DFT results

## NiCuSb2 (P-3m1), cell and coordinates from the r²SCAN meta-GGA
DFT (PBEsol) results
⟨v_F⟩: 8.84 ×10⁵ m/s